Simulation summary

isolated neutral F–Lu atom pair, lowest-energy state found, with respect to the isolated atoms / scalar-relativistic ωB97M-V (remark: not checked against measurements) / interaction energy (1.1 Å apart): 31.03 eV / interaction energy (1.2 Å apart): 16.51 eV / interaction energy (1.3 Å apart): 7.052 eV / interaction energy (1.4 Å apart): 0.926 eV / interaction energy (1.5 Å apart): -2.940 eV / interaction energy (1.6 Å apart): -5.271 eV
isolated neutral Li–Mn atom pair, lowest-energy state found, with respect to the isolated atoms / scalar-relativistic PBE0 (remark: not checked against measurements) / interaction energy (2.2 Å apart): 0.235 eV / interaction energy (2.4 Å apart): -0.022 eV
an isolated pair of neutral N and Cs atoms, lowest electronic state found, relative to the separate atoms / scalar-relativistic Hartree-Fock (remark: not checked against measurements) / interaction energy (1.8 Å apart): 4.177 eV / interaction energy (2 Å apart): 2.191 eV / interaction energy (2.2 Å apart): 1.081 eV
isolated neutral H–O atom pair, lowest-energy state found, with respect to the isolated atoms / scalar-relativistic MP2 (remark: not checked against measurements) / interaction energy (0.6 Å apart): 4.704 eV / interaction energy (0.7 Å apart): -0.936 eV / interaction energy (0.8 Å apart): -3.469 eV
isolated neutral Co–Se atom pair, lowest-energy state found, with respect to the isolated atoms / scalar-relativistic PBE0 (remark: not checked against measurements) / interaction energy (0.6 Å apart): 814.1 eV / interaction energy (0.7 Å apart): 474.3 eV / interaction energy (0.8 Å apart): 281.3 eV / interaction energy (0.9 Å apart): 167.2 eV / interaction energy (1 Å apart): 99.45 eV / interaction energy (1.1 Å apart): 59.97 eV
isolated neutral Mg–Te atom pair, lowest-energy state found, with respect to the isolated atoms / scalar-relativistic LDA (remark: not checked against measurements) / interaction energy (2 Å apart): -0.545 eV / interaction energy (2.2 Å apart): -1.868 eV / interaction energy (2.4 Å apart): -2.238 eV
isolated neutral In–Bi atom pair, lowest-energy state found, with respect to the isolated atoms / scalar-relativistic Hartree-Fock (remark: not checked against measurements; lacks spin-orbit coupling, which matters here) / interaction energy (1.2 Å apart): 151.2 eV / interaction energy (1.3 Å apart): 98.54 eV / interaction energy (1.4 Å apart): 64.95 eV / interaction energy (1.5 Å apart): 43.29 eV / interaction energy (1.6 Å apart): 29.15 eV / interaction energy (1.8 Å apart): 13.54 eV
an isolated pair of neutral K and Pd atoms, lowest electronic state found, relative to the separate atoms / scalar-relativistic ωB97M-V (remark: not checked against measurements) / interaction energy (0.6 Å apart): 899.4 eV / interaction energy (0.7 Å apart): 532.2 eV / interaction energy (0.8 Å apart): 311.5 eV / interaction energy (0.9 Å apart): 187.6 eV / interaction energy (1 Å apart): 116.8 eV / interaction energy (1.1 Å apart): 74.57 eV
isolated neutral Fe–Kr atom pair, lowest-energy state found, with respect to the isolated atoms / scalar-relativistic PBE0 (remark: not checked against measurements) / interaction energy (2 Å apart): 2.156 eV / interaction energy (2.2 Å apart): 1.140 eV / interaction energy (2.4 Å apart): 0.682 eV / interaction energy (2.6 Å apart): 0.445 eV / interaction energy (2.8 Å apart): 0.298 eV / interaction energy (3 Å apart): 0.195 eV
isolated neutral Co–Ag atom pair, lowest-energy state found, with respect to the isolated atoms / scalar-relativistic CCSD(T) (remark: not checked against measurements) / interaction energy (0.7 Å apart): 577.1 eV / interaction energy (0.8 Å apart): 338.9 eV / interaction energy (0.9 Å apart): 209.2 eV / interaction energy (1 Å apart): 133.2 eV / interaction energy (1.2 Å apart): 54.87 eV / interaction energy (1.4 Å apart): 22.65 eV
isolated neutral Ni–Ba atom pair, lowest-energy state found, with respect to the isolated atoms / scalar-relativistic LDA (remark: not checked against measurements) / interaction energy (0.3 Å apart): 9363.6 eV / interaction energy (0.35 Å apart): 6282.9 eV / interaction energy (0.4 Å apart): 4404.8 eV / interaction energy (0.45 Å apart): 3102.1 eV / interaction energy (0.5 Å apart): 2211.0 eV / interaction energy (0.6 Å apart): 1204.5 eV
an isolated pair of neutral Se and La atoms, lowest electronic state found, relative to the separate atoms / scalar-relativistic ωB97M-V (remark: not checked against measurements) / interaction energy (2.2 Å apart): -4.063 eV
isolated neutral Se–Bi atom pair, lowest-energy state found, with respect to the isolated atoms / scalar-relativistic CCSD(T) (remark: not checked against measurements; lacks spin-orbit coupling, which matters here) / interaction energy (1.1 Å apart): 160.2 eV / interaction energy (1.2 Å apart): 104.5 eV / interaction energy (1.3 Å apart): 68.82 eV / interaction energy (1.4 Å apart): 45.30 eV / interaction energy (1.5 Å apart): 29.39 eV / interaction energy (1.6 Å apart): 18.50 eV
isolated neutral Pd–Hf atom pair, lowest-energy state found, with respect to the isolated atoms / scalar-relativistic r2SCAN (remark: not checked against measurements) / interaction energy (0.8 Å apart): 636.4 eV / interaction energy (0.9 Å apart): 373.4 eV / interaction energy (1 Å apart): 223.3 eV
isolated neutral Fe–Tl atom pair, lowest-energy state found, with respect to the isolated atoms / scalar-relativistic CCSD(T) (remark: not checked against measurements; lacks spin-orbit coupling, which matters here; less sure, as one determinant describes the pair poorly) / interaction energy (1.4 Å apart): 35.52 eV / interaction energy (1.5 Å apart): 23.25 eV / interaction energy (1.6 Å apart): 15.22 eV / interaction energy (1.8 Å apart): 6.059 eV
an isolated pair of neutral B and Fe atoms, lowest electronic state found, relative to the separate atoms / scalar-relativistic r2SCAN (remark: not checked against measurements) / interaction energy (0.35 Å apart): 756.8 eV / interaction energy (0.4 Å apart): 539.6 eV / interaction energy (0.45 Å apart): 395.1 eV / interaction energy (0.5 Å apart): 292.0 eV / interaction energy (0.6 Å apart): 158.7 eV / interaction energy (0.7 Å apart): 86.51 eV
isolated neutral P–Pb atom pair, lowest-energy state found, with respect to the isolated atoms / scalar-relativistic Hartree-Fock (remark: not checked against measurements) / interaction energy (0.3 Å apart): 7304.8 eV / interaction energy (0.35 Å apart): 4942.3 eV / interaction energy (0.4 Å apart): 3453.8 eV / interaction energy (0.45 Å apart): 2465.1 eV / interaction energy (0.5 Å apart): 1799.2 eV / interaction energy (0.6 Å apart): 1025.4 eV
an isolated pair of neutral C and Cs atoms, lowest electronic state found, relative to the separate atoms / scalar-relativistic MP2 (remark: not checked against measurements) / interaction energy (0.15 Å apart): 10723.5 eV / interaction energy (0.2 Å apart): 6195.0 eV / interaction energy (0.25 Å apart): 3835.1 eV / interaction energy (0.3 Å apart): 2528.8 eV / interaction energy (0.35 Å apart): 1764.4 eV / interaction energy (0.4 Å apart): 1280.9 eV
isolated neutral H–W atom pair, lowest-energy state found, with respect to the isolated atoms / scalar-relativistic PBE0 (remark: not checked against measurements; lacks spin-orbit coupling, which matters here) / interaction energy (0.45 Å apart): 176.5 eV / interaction energy (0.5 Å apart): 130.1 eV / interaction energy (0.6 Å apart): 73.10 eV / interaction energy (0.7 Å apart): 42.48 eV / interaction energy (0.8 Å apart): 25.04 eV / interaction energy (0.9 Å apart): 14.54 eV
isolated neutral P–As atom pair, lowest-energy state found, with respect to the isolated atoms / scalar-relativistic MP2 (remark: not checked against measurements) / interaction energy (0.5 Å apart): 994.1 eV / interaction energy (0.6 Å apart): 557.9 eV / interaction energy (0.7 Å apart): 318.6 eV / interaction energy (0.8 Å apart): 193.1 eV / interaction energy (0.9 Å apart): 123.2 eV / interaction energy (1 Å apart): 80.68 eV
isolated neutral Sr–Cs atom pair, lowest-energy state found, with respect to the isolated atoms / scalar-relativistic CCSD(T) (remark: not checked against measurements) / interaction energy (2.8 Å apart): 2.145 eV / interaction energy (3 Å apart): 1.569 eV / interaction energy (3.25 Å apart): 1.042 eV / interaction energy (3.5 Å apart): 0.612 eV / interaction energy (3.75 Å apart): 0.313 eV / interaction energy (4 Å apart): 0.119 eV
isolated neutral Mn–Ba atom pair, lowest-energy state found, with respect to the isolated atoms / scalar-relativistic PBE0 (remark: not checked against measurements) / interaction energy (0.7 Å apart): 655.2 eV / interaction energy (0.8 Å apart): 403.7 eV / interaction energy (0.9 Å apart): 247.6 eV / interaction energy (1 Å apart): 152.6 eV / interaction energy (1.1 Å apart): 96.78 eV / interaction energy (1.2 Å apart): 62.79 eV
isolated neutral O–W atom pair, lowest-energy state found, with respect to the isolated atoms / scalar-relativistic Hartree-Fock (remark: not checked against measurements; lacks spin-orbit coupling, which matters here) / interaction energy (0.8 Å apart): 148.8 eV / interaction energy (0.9 Å apart): 84.51 eV / interaction energy (1 Å apart): 48.01 eV / interaction energy (1.1 Å apart): 26.30 eV / interaction energy (1.2 Å apart): 13.28 eV / interaction energy (1.3 Å apart): 5.512 eV
an isolated pair of neutral Si and Se atoms, lowest electronic state found, relative to the separate atoms / scalar-relativistic MP2 (remark: not checked against measurements) / interaction energy (0.2 Å apart): 9027.5 eV / interaction energy (0.25 Å apart): 5637.7 eV / interaction energy (0.3 Å apart): 3662.2 eV / interaction energy (0.35 Å apart): 2480.1 eV / interaction energy (0.4 Å apart): 1752.2 eV / interaction energy (0.45 Å apart): 1285.8 eV